Calculated properties

With r2SCAN+rVV10, we obtain for the reaction O-Sn(OMe)3* + H2O → O-Sn(OH)(OMe)2* + MeOH (co-reactant's ligand exchange; following O-H* + Sn(OMe)4 → O-Sn(OMe)3* + MeOH; the grafted Sn is bonded to one O and one OH of the surface) on amorphous InGaZnO₄ with 6.9 OH/nm² (periodic surface cell, 1.16 nm²) (remark: this method missed its lab check on barriers; a higher saddle may lie on the way; one patch of a glass that a learned potential made; the barrier may be largely the molecule's release from another site) a ΔE‡ (from the adsorbed state) of 1.01 eV, an ETS relative to separated reactants of -0.13 eV, a reverse activation barrier measured from the adsorbed final state of 0.59 eV and an energetic span δE, max(Ej − Ei) with state j after state i, desorption included of 1.36 eV.

With transition-state theory on r2SCAN+rVV10 (no better than guessing on published processes), we obtain for the initial uptake of MoCl5 after the inhibitor (dimethylamino)trimethylsilane (100 Pa; a full layer wherever it stays) on TiN(111), with a full layer of NH in the places of the next N versus amorphous SiO2 with 4.1 OH per nm² (precursor at 10 Pa) (remark: this method missed its lab check on sticking probabilities; first steps on ideal surfaces, not a film's selectivity; one patch of a glass that a learned potential made; the slab has a lower form; this approach missed its lab check on selectivity) a log10 of the uptake rate on NH-covered TiN over that on SiO2 (250 °C) of 16.2.

Calculations on the reaction aniline → NHPh* + H* (by N-H scission, opening one of the surface's Si-O bonds) on α-cristobalite SiO₂(101) (Si-H coverage 4.9 nm⁻²) (simulation cell cross-section 1.63 nm²) with r2SCAN+rVV10 yield a Bader partial charge on the reacting Si atom in the transition-state structure of 3.20 e, a Bader partial charge on the reacting O atom in the transition-state structure of -1.55 e, a Bader partial charge on the reacting N atom in the transition-state structure of -1.46 e and a Bader partial charge on the reacting H atom in the transition-state structure of 0.61 e.

Calculations on tetrakis(tert-butoxo)hafnium adsorbed on a full inhibitor layer of aniline (bound by aniline → C6H6N* + ½ H2; 5.4 per nm²) on clean Cu(111) (simulation cell cross-section 1.48 nm²) with optB88-vdW//r2SCAN+rVV10 (remark: not checked against measurements) yield an energy of molecular adsorption, with negative values meaning bound of -1.02 eV.

With HSE06 ΔSCF on r2SCAN geometries, we obtain for a Ga atom (neighbours O at 1.80, 1.83 and 1.85 Å; H at 1.66 Å; nearest metal Zn at 3.09 Å; 1.66 Å from the defect) at an O vacancy holding two H (charge 0; as two H on metals; the missing O was bonded to 1 In, 1 Ga and 2 Zn; nearest metals Ga at 1.8 Å, Zn at 1.8 Å, Zn at 2.5 Å, In at 2.9 Å and Zn at 3.5 Å) in a-In–Ga–Zn–O with cation ratio In:Ga:Zn = 1:3:6 (remark: not checked against measurements; a learned potential made the glass; includes a lasting rearrangement of the glass) a XPS chemical shift ΔEb of the Ga 2p level relative to its mean in the defect-free film of 0.03 eV.

Calculations on the reaction Rh(C2H4)2(acac)* + O* → Rh(C2H4)2* + CH3C(O)2CHC(CH3)O* on Rh(111) (acac: acetylacetonate) with optB88-vdW//rev-vdW-DF2 (remark: the same calculation in rev-vdW-DF2 missed its lab check; only an estimate, as no saddle converged) yield a reaction barrier referenced to the separately adsorbed reactants of 1.54 eV.

With ωB97M-V/C-PCM//B3LYP-D4, we obtain for the aqueous cleavage of the Si-O bond of Si(CH3)-O at a corner of the cage Si4O6, whose other corners bear H (a cluster model of a low-k organosilicate) by OH⁻ (3 further explicit waters, etchant at 1 mol/L, an alternative to the lowest path found, direct path with no adduct) (remark: this method missed its lab check) a ΔG‡(25 °C, largest rise from reactants or any earlier minimum) of 72.5 kJ/mol.

Calculations on 1H-MoS₂ monolayer, free-standing, with one top-side S point vacancy and one Zn atom (landing site when arriving from above) with r2SCAN+rVV10 yield a net atomic charge of Zn from Bader analysis of 0.35 e, an atomic moment of zinc by Hirshfeld analysis of 0.17 μB, a total magnetic moment of 2 μB and a minimum Zn–Mo separation of 2.62 angstrom.

Calculations on (benzene)(1,3-cyclohexadiene)ruthenium adsorbed on a full inhibitor layer of aniline (bound by aniline → C6H6N* + ½ H2; 4.5 per nm²), less one molecule per cell, on bare TiN(100) (1.78 nm² cell) with transition-state theory on rev-vdW-DF2//r2SCAN+rVV10 (remark: not checked against measurements; its electronic state is in doubt; with estimated vibrations) yield a log10 of the molecular desorption rate constant in s⁻¹ at 150 °C of 12.1.

Calculations on an ordered monolayer of the sulfonic acid C6H6O3S (R-SO3H → RSO3* + H*, R = phenyl, H* on a surface anion) on bare m-HfO₂(1̄11) surface (grafting density 4.58 molecules/nm², 2 per simulation cell) with r2SCAN+rVV10 on rev-vdW-DF2 geometries (remark: this kind of calculation missed its lab check; such changes were mostly too negative) yield a WF shift vs. uncoated substrate (flat-band vacuum-level step) of -1.59 eV.

With r2SCAN+rVV10, we obtain for the reaction [C6H5N]H* + Ru(EtCp)(dmpd) → [C6H5N]Ru(EtCp)* + Hdmpd (Ru(EtCp)(dmpd) = (2,4-dimethylpentadienyl)(ethylcyclopentadienyl)ruthenium) at a full inhibitor layer of aniline (bound by aniline → C6H6N* + ½ H2; 1.9 per nm²) on bare Ru(0001) (1.57 nm² cell) a reacting H···C separation at the transition state of 1.39 angstrom, a reacting Ru···N separation at the transition state of 2.19 angstrom, a reacting N···H separation at the transition state of 1.44 angstrom, a shortest of 5 reacting Ru–C distances in the TS geometry of 2.10 angstrom and a longest of the 5 reacting Ru–C distances at the transition state of 3.00 angstrom.

With LAK + Landauer transport, we obtain for O_i at the asymmetric 31° (5̄ 3̄ 4)/(3̄ 2 1) GB in θ-CuAl₂ (MLIP stability rank 80/88 (rank 1 most stable), solute coverage 0.91 atoms/nm²) (remark: the same calculation in r2SCAN missed its lab check on pure metals' clean boundaries) a solute contribution to the specific grain boundary resistance of 0.072 fΩ m², a specific resistance of 1.11 fΩ m², a mean probability of electron backscattering into the (5̄ 3̄ 4) grain for incidence from that grain of 51.4 %, a mean probability of electron backscattering into the (3̄ 2 1) grain for incidence from that grain of 49.9 % and a Landauer conductance per unit cross-sectional area of 0.4583 ×10¹⁵ S/m².

Calculations on RhAl (Pm-3m) (0.2 at.% excess Al) with r2SCAN + dilute-defect thermodynamics (remark: this method missed its lab check on diffusion in compounds) yield an Ea,eff(V_Al, 300 °C), formation plus migration of 3.89 eV, an Ea,eff(V_Rh, 300 °C), formation plus migration of 3.57 eV, an Ea = E_f + Em for diffusion mediated by Al antisite-vacancy pairs at 300 °C, effective value of 4.86 eV, an Ea = E_f + Em for diffusion mediated by Rh antisite-vacancy pairs at 300 °C, effective value of 8.19 eV, an effective activation energy for divacancy-mediated diffusion at 300 °C (formation + migration) of 3.98 eV and a Q_eff (300 °C, Rh interstitial, formation + migration) of 8.71 eV.

Calculations on an isolated neutral Si–Co atom pair (spin treatment: unrestricted, state: lowest found) with scalar-relativistic r2SCAN yield a N↑ − N↓ at 0.2 Å separation of 1, a N↑ − N↓ at 0.25 Å separation of 1, a N↑ − N↓ at 0.3 Å separation of 1, a N↑ − N↓ at 0.35 Å separation of 1, a N↑ − N↓ at 0.4 Å separation of 1 and a N↑ − N↓ at 0.45 Å separation of 3.

With ωB97M-V//r2SCAN+rVV10, we obtain for bis(ethylcyclopentadienyl)ruthenium adsorbed on amorphous Si₃N₄ with 4.3 NH₂ and 4.3 NH per 100 Å² of surface (simulation cell cross-section 1.16 nm²) (remark: not checked against measurements; crowded by its periodic images; one patch of a glass that a learned potential made; the slab has a lower form) an energy of molecular adsorption, with negative values meaning bound of -1.04 eV.

With r2SCAN-D4//ωB97X-D3(BJ), we obtain for the gas-phase dissociative electron attachment e⁻ + Si(OSiH3) → Si + SiH3O⁻ (remark: not checked against measurements) a thermochemical onset at 0 K of 1.95 eV.

Calculations on a-InGaZnO (In:Ga:Zn = 2:1:1) with one O atom replaced by F (O site initially coordinated by four In (2.10, 2.17, 2.19, 2.38 Å), Fermi level at the CBM, chemical potentials from ½F₂ and ½O₂) with r2SCAN (remark: a learned potential made the glass; not checked against measurements; one site in one model) yield a formation energy in charge state +1 of -0.92 eV.

With rev-vdW-DF2//r2SCAN+rVV10, we obtain for the reaction AlMe3 → AlMe2* + Me* (AlMe3 = trimethylaluminium) on clean Mo(110) (simulation cell cross-section 1.12 nm²) (remark: r2SCAN+rVV10 missed its lab check on barriers; a lower path may exist; a lower, reacted state exists) a barrier height measured from the adsorbed state of 0.06 eV.

With PBE0-D3(BJ)//ωB97X-D3(BJ), we obtain for the gas-phase dissociative electron attachment e⁻ + AlFI2 → AlFI + I⁻ (remark: not checked against measurements) a thermochemical onset at 0 K of 0.37 eV.

With r2SCAN+rVV10, we obtain for a Cl atom (in Cl3Hf; bonded to Hf; one of 3 alike) of reacted HfCl4 (split into Cl3FHf (with F from the slab, on F) and Cl (on Si)) on F-covered Si(100)-p(2×1) with all dimers doubly occupied (one F per dimer Si) (adsorbate coverage of 0.85 per nm²) (remark: other products may be lower) a chlorine–hafnium bond length of 2.31 angstrom and a vertical offset Δz from the highest non-H atom of the pre-adsorption surface of 2.7 angstrom.

Calculations on SiCl₃F* dissociation to SiCl₂F* + Cl* over the Ru/Si-terminated CsCl-type RuSi(110) slab with harmonic transition-state theory on RPBE//rev-vdW-DF2 (remark: DFT didn't follow the whole path) yield a log₁₀(k_−1/s⁻¹), reverse step, per site with θ = 1 for each reacting adsorbate, T = 300 °C of -2.0 and a log10 of the reaction probability per incident gas molecule at 300 °C of -16.7.

Calculations on the reaction [C5H7O2]* + Mo(CO)6 → [C5H7O2]Mo(CO)5* + CO at a full inhibitor layer of acetylacetone (enol) (bound by Hacac + OH* → C5H7O2* + H2O; 3.6 per nm²), less one molecule per cell, on amorphous Al2O3 with 7.2 OH per nm² (1.11 nm² cell, gas at 10 Pa) with transition-state theory on ωB97M-V//r2SCAN+rVV10 (remark: not checked against measurements; one patch of a glass that a learned potential made; the slab has a lower form; with estimated vibrations) yield a lg(r_net / s⁻¹) per site, competing pathways excluded, T = 150 °C of -9.0, a lg(r_net / s⁻¹) per site, competing pathways excluded, T = 250 °C of -7.1 and a lg(r_net / s⁻¹) per site, competing pathways excluded, T = 350 °C of -5.9.

With LC-ωPBE-D3(BJ)/SMD//B3LYP-D4, we obtain for the aqueous cleavage of the Si-O bond of Si(OSiH3)2F-OSiH3 (a cluster model of SiO2) by water (helped by NH4⁺) (associative attack at 1 molar etchant, with 3 more water molecules included explicitly) (remark: this method missed its lab check; in ωB97M-V/SMD it lies below a neighboring minimum, so is no barrier from that side) a ΔG‡(TS2, H transfer) measured from the separated reactants at 25 °C of 52.9 kJ/mol, a Gibbs free energy of TS3 (H transfer) relative to the separated reactants at 25 °C of 61.6 kJ/mol and a relative Gibbs energy of TS4 (Si-O bond breaking, 25 °C, separated reactants set to zero) of 63.6 kJ/mol.

With harmonic transition-state theory on r2SCAN+rVV10//rev-vdW-DF2, we obtain for C6* chain cleavage to CCCC* and C2* over Al/Co-terminated CoAl(110) (chain-C6: a chain of bare carbon atoms) (remark: the same calculation in rev-vdW-DF2 missed its lab check on barriers; the program warned about an electronic state; the barrier may be too low, as DFT didn't follow the whole path; the slab's lower magnetic state isn't used) a log₁₀(k_−1/s⁻¹), reverse step, per site with θ = 1 for each reacting adsorbate, T = 300 °C of 0.9.

With RPBE//rev-vdW-DF2, we obtain for the reaction [RuCl2(CO)3]2(g) + 10 SiH3Cl(g) → Ru2Si3(s) + 7 SiCl2(g) + 6 CO(g) + 15 H2(g) (remark: this method missed its lab check, putting depositions too far uphill) a reaction energy without zero-point or thermal corrections of 8.54 eV, a Gibbs free energy of reaction at 200 °C and 1 bar partial pressure of each gas of -3.22 eV, a Gibbs free energy of reaction at 300 °C and 1 bar partial pressure of each gas of -5.41 eV and a Gibbs free energy of reaction at 400 °C and 1 bar partial pressure of each gas of -7.61 eV.

With ωB97M-V//ωB97X-D3(BJ), we obtain for the gas-phase dissociative ionization e⁻ + S(OH)(OiPr) → S(OiPr) + OH⁺ + 2 e⁻ (remark: not checked against measurements) a thermochemical onset at 0 K of 16.09 eV.